Simulation summary

1. MgTi2O10P2 [P21/c]: r²SCAN bulk modulus 113 GPa